HSE06 ΔSCF on r2SCAN geometries predicts that an In atom (with a share of the trapped electrons; neighbours O at 2.16, 2.17, 2.32 and 2.39 Å; nearest metal Ga at 2.64 Å; 2.59 Å from the defect) at an O vacancy holding one H (charge -1; as H on metal; the missing O was bonded to 2 Ga and 1 Zn; nearest metals Ga at 2.0 Å, Ga at 2.2 Å, In at 2.6 Å, Zn at 2.6 Å and Ga at 3.3 Å) in amorphous InGaZnO4 of low density (5.24 g/cm³) (remark: not checked against measurements; a learned potential made the glass; it may ionize in a larger cell; metals trap two of the electrons, and in HSE06 such forms are almost never as stable as charge +1; without the cell's charged background, about 0.2 eV higher per unit of positive charge) has a core-level In 3d binding-energy shift (relative to its element's mean in the defect-free film) of -0.41 eV.

LAK ΔSCF on r2SCAN geometries gives an In atom (neighbours O at 2.16, 2.18, 2.18, 2.20, 2.23 and 2.34 Å; nearest metal Zn at 3.03 Å) in amorphous In-Zn mixed oxide with a molar In-to-Zn ratio of 1:3 (defect-free, melt-quenched sample 4) (remark: not checked against measurements; a learned potential made the glass) a core-level In 3d binding-energy shift (relative to its element's mean in the defect-free film) of -0.02 eV.

LAK ΔSCF on r2SCAN geometries predicts that the metal atom (of those within 4 Å) whose 1s level changes most at an O vacancy (charge +2) in In-Ga-Zn oxide (amorphous, 2:1:3 metal atomic ratio) (remark: not checked against measurements; a learned potential made the glass; without the cell's charged background, about 0.2 eV higher per unit of positive charge) has a core-level In 3d binding-energy shift (relative to its element's mean in the defect-free film, mean over 4 sites where that is In) of 0.07 eV, a core-level In 3d binding-energy shift (relative to its element's mean in the defect-free film, lowest of 4 sites where that is In) of -0.13 eV and a core-level In 3d binding-energy shift (relative to its element's mean in the defect-free film, highest of 4 sites where that is In) of 0.50 eV.

LAK ΔSCF on r2SCAN geometries predicts that a metal with a share of the trapped electrons at an O vacancy (charge 0) in amorphous In-Ga-Zn oxide (In:Ga:Zn = 3:1:1) (remark: not checked against measurements; a learned potential made the glass; some sites may ionize in a larger cell; some sites include a lasting rearrangement of the glass) has a core-level In 3d binding-energy shift (relative to its element's mean in the defect-free film, mean over 20 sites where that is In) of -0.29 eV, a core-level In 3d binding-energy shift (relative to its element's mean in the defect-free film, lowest of 20 sites where that is In) of -0.82 eV, a core-level In 3d binding-energy shift (relative to its element's mean in the defect-free film, highest of 20 sites where that is In) of 0.07 eV, a scatter (1σ) of the core-level In 3d binding-energy shift (over 20 sites where that is In) of 0.25 eV, a core-level In 3d binding-energy shift (relative to its element's mean in the defect-free film, mean over the 15 sites where it's bonded to 4 O) of -0.28 eV and a core-level In 3d binding-energy shift (relative to its element's mean in the defect-free film, mean over the 3 sites where it's bonded to 5 O) of -0.51 eV.

LAK ΔSCF on r2SCAN geometries predicts that an In atom (with a share of the trapped electrons; neighbours O at 2.11, 2.20, 2.32 and 2.56 Å; nearest metal In at 2.90 Å; 4.99 Å from the defect) at an O vacancy holding one H (charge -1; as H on metal; the missing O was bonded to 3 In and 1 Zn; nearest metals Zn at 1.9 Å, In at 2.2 Å, In at 2.2 Å, In at 2.8 Å and Zn at 3.5 Å) in In-Ga-Zn oxide (amorphous, 2:1:1 metal atomic ratio) (remark: not checked against measurements; a learned potential made the glass; it may ionize in a larger cell; metals trap two of the electrons, and in HSE06 such forms are almost never as stable as charge +1; without the cell's charged background, about 0.2 eV higher per unit of positive charge) has a core-level In 3d binding-energy shift (relative to its element's mean in the defect-free film) of -0.34 eV.

r2SCAN ΔSCF predicts that the V_O–Ga_In pair in c-indium oxide (charge +2, on the In site with 6 O at 2.13 to 2.23 Å, atom: In with 5 O at 2.10 to 2.16 Å, 2.4 Å from the defect) (remark: such values missed their lab check, which had only other elements) has a core-level In 3d binding-energy shift (relative to the same site in the perfect crystal) of 1.11 eV, a core-level In 3d binding-energy shift (relative to the mean over In's sites in the perfect crystal) of 1.07 eV, an initial-state part of the In 3d shift (relative to the same site in the perfect crystal) of 1.18 eV and a final-state (screening) part of the In 3d shift (relative to the same site in the perfect crystal) of -0.07 eV.

r2SCAN ΔSCF predicts that an In atom (neighbours O at 2.14, 2.16, 2.16, 2.27 and 2.34 Å; H at 1.99 Å; nearest metal Ga at 3.12 Å; 1.99 Å from the defect) at an O vacancy holding one H (charge +1; as H on metal; the missing O was bonded to 3 In; nearest metals In at 2.1 Å, In at 2.2 Å, In at 2.4 Å, In at 3.1 Å and In at 3.2 Å) in In-Ga-Zn oxide (amorphous, 4:2:3 metal atomic ratio) (remark: not checked against measurements; a learned potential made the glass; without the cell's charged background, about 0.2 eV higher per unit of positive charge) has a core-level In 3d binding-energy shift (relative to its element's mean in the defect-free film) of 0.24 eV.

HSE06 ΔSCF on r2SCAN geometries predicts that an In atom (with a share of the trapped electrons; neighbours O at 2.06, 2.12, 2.12 and 2.42 Å; nearest metal In at 3.03 Å; 1.76 Å from the defect) at an O vacancy (charge 0; the missing O was bonded to 3 In; nearest metals In at 1.8 Å, In at 2.0 Å, In at 2.0 Å, Ga at 3.2 Å and In at 3.6 Å) in amorphous In-Ga mixed oxide with a molar In-to-Ga ratio of 1:1 (remark: not checked against measurements; a learned potential made the glass) has a core-level In 3d binding-energy shift (relative to its element's mean in the defect-free film) of -0.34 eV.